Calculated properties

Q: What does DFT-r2SCAN give for ordered Hf0.25Zr0.25Ti0.5TaGe (Amm2)?
A: The formation energy from the elements is -0.58 eV atom⁻¹.